Simulation summary

C₂₂H₁₈N₄O₆S₂ in P2₁/c, +1.5% axial strain in the [100] direction; r²SCAN+D3(BJ); hole mass (harmonic mean over directions) 4.561 m_e; energy relative to the unstrained cell 0.179 meV/atom; uniaxial stress, positive in tension 0.402 GPa
Ti₂ZnTe₄ in C2/m; DFT-r2SCAN; elastic Debye temperature 222.4 K
indium beta-alumina (Al₁₁InO₁₇), +2% equibiaxial strain in (101̄0), other strain components zero; DFT-PBEsol; lowest optical phonon at the zone centre (negative if imaginary) 31.75 cm⁻¹; mean electronic relative permittivity 3.275; long-wavelength refractive index (mean over directions) 1.810
SnVW₂Se₈ in P3m1, using the W₂VSnS₈ cell parameters; PBEsol+DMFT; largest lasting moment of a d shell in the paramagnet 0.656 μB; largest instantaneous moment of a d shell 1.962 μB; mass enhancement of the quasiparticles 1.396
In₂CuAu₃ in P3m1; optB88-vdW; density of states within about 0.2 eV of the Fermi level 0.325 states/eV per atom
CrZr₂Hf₃N₆ in P2/m; PET-OMat-S (machine-learned potential); shear modulus (Hill average) 129.5 GPa; Young's modulus (Hill average) 330.7 GPa; Poisson's ratio (Hill average) 0.277; longitudinal speed of sound in a polycrystal 6.358 km/s; transverse speed of sound in a polycrystal 3.531 km/s; elastic Debye temperature 520.6 K
SnNb₃O₆ in P6₃22; MACE-MPA-0 (machine-learned potential); volume 15 Å³ per atom
NdOI in P4/nmm; rVV10; volume 25 Å³ per atom
AuAgEu₂As₂ in P6̄m2, +2% axial strain in the [11̄00] direction; DFT-PBEsol; mean transverse strain -0.733 %
β-tin Si in I41/amd; DFT-r2SCAN; density of states within about 0.4 eV of the Fermi level 0.332 states/eV per atom; energy relative to the P6/mmm structure -7.62 meV/atom
CuBa₂P₂ in Cmc2₁; DFT-r2SCAN; energy of formation -0.9 eV per atom
ScFeLa₂Se₆ in Fm3̄m, using the La₂FeAlSe₆ cell parameters; DFT-PBEsol; density of states within about 0.2 eV of the Fermi level 0.567 states/eV per atom; spin polarisation near the Fermi level -81.86 %
ScY₃La₂O₉ in P3m1; MS1 (remark: doubtful: it includes the strain energy of another functional's geometry); energy of formation -3.6 eV per atom
C₈H₆N₂O₂Se₄ in P1̄; r²SCAN+D3(BJ); energy of formation -0.1 eV per atom
PbNa2GeO4 in I222; LDA+U; calculated band gap 2.8 eV
NbYSe₄ in I4₁/a; DFT-r2SCAN; hole mass (harmonic mean over directions) 0.838 m_e
BiMnO₃ in Pm3̄m; DFT-r2SCAN; density 8.921 g/cm³; mean distance to the nearest neighbour 2.097 Å; lattice constant a 3.872 Å; mean distance from the Mn site to its 6 nearest neighbours 1.936 Å [measured: BiMnO3 (perovskite): density = 8.43 g/cm³ (from unit-cell volume)]
Zr₆HfN₇ in R3̄m; PET-OMat-S (machine-learned potential); volume 12 Å³ per atom
indium orthoarsenate (InAsO₄) in C222₁; SevenNet-l3i5+D3(BJ) (machine-learned potential) (remark: without LO-TO splitting); top optical phonon 851 cm⁻¹
Ag₂BaGe₃ in P6/mmm, using the BaAg₂Sn₃ cell parameters; DFT-r2SCAN; mean distance to the nearest neighbour 3.062 Å; mean distance from the Ge site to its 8 nearest neighbours 3.071 Å
PtRh₂Y₃ in P4/mmm; DFT-HSE06 (remark: without LO-TO splitting); top optical phonon 197 cm⁻¹
RhCu₂I₆ in R3̄; r²SCAN+D3(BJ); lowest optical phonon at the zone centre (negative if imaginary) 38.47 cm⁻¹
Mn₂GeI₆ in C2/m; DFT (LDA); largest spin moment on one atom 4.289 μB
Ti4AgAl5 in P4/mmm; MS1; density of states within about 0.2 eV of the Fermi level 0.628 states/eV per atom
MoAl₆O₁₂ in R3̄; DD-r²SCANH; calculated band gap 4.4 eV
Al₅Cu₃ in C2/m, external pressure of 8 GPa; MVS; calculated band gap 0.0 eV
Pb₃Au₄La in P4/mmm; HISS; volume 26 Å³ per atom
ordered CdMnS₀.₅Se₁.₅ in P1; DFT-HSE06; calculated band gap 2.4 eV
Cd₅PbSe₄Te₂ in P3m1; B3LYP; calculated band gap 1.4 eV
Hf₂N₂Se in P6₃/mmc, biaxially strained by -1.6% in the (0001) plane; MS0; volume 14 Å³ per atom
Mo₃TaS₇Se in Cm; r²SCAN+D3(BJ); energy of formation -1.1 eV per atom
RhIrGe₄ in P4/mmm, using the IrRhSn₄ cell parameters; SCAN; density of states within about 0.2 eV of the Fermi level 0.463 states/eV per atom